crystal; space group; case; method; remark; result
a-SiO₂ (4.1 OH/nm²); -; bis(diethylamino)silane adsorbed, 1.45 nm² supercell; ωB97M-V//r2SCAN+rVV10; "not checked against measurements; one patch of a glass that a learned potential made; the reference surface relaxed to a lower form; the slab has a lower form"; molecular adsorption energy (negative if bound) -1.16 eV
the gas-phase reaction P(OEt)3 + H2O → P(OH)(OEt)2 + EtOH; -; -; transition-state theory on CCSD(T)//PBE0-D3(BJ); "not checked against measurements; the barrier from the reactants' complex may be much higher"; "log10 of the rate per molecule in s⁻¹ under 100 Pa of the co-reactant (200 °C) -16.4; log10 of the rate per molecule in s⁻¹ under 100 Pa of the co-reactant (300 °C) -13.2; log10 of the rate per molecule in s⁻¹ under 100 Pa of the co-reactant (400 °C) -10.9"
Al₇BN₈; Cm; Ga_Al, chemically ordered alloy, 4b position with a first shell of 4 N at a mean radius of 1.90 Å, each μ fixed at its elemental-phase value; rev-vdW-DF2 with HSE06 band edges; not checked against measurements; "formation energy with Fermi level in mid gap 1.92 eV; most stable charge with Fermi level in mid gap 0.00 e"
amorphous Ga-Zn mixed oxide with a molar Ga-to-Zn ratio of 1:5; -; "Zn atom (neighbours O at 1.97, 2.03 and 2.30 Å; H at 1.56 Å; nearest metal Zn at 2.70 Å; 1.56 Å from the defect) at interstitial H (charge -1; as H on metal; nearest metals Zn at 1.6 Å, Zn at 2.7 Å, Zn at 2.8 Å, Zn at 3.0 Å and Zn at 3.2 Å)"; r2SCAN ΔSCF; "not checked against measurements; a learned potential made the glass; usually not the lowest form at this charge; includes a lasting rearrangement of the glass; without the cell's charged background, about 0.2 eV higher per unit of positive charge"; core-level Zn 2p binding-energy shift (relative to its element's mean in the defect-free film) 0.34 eV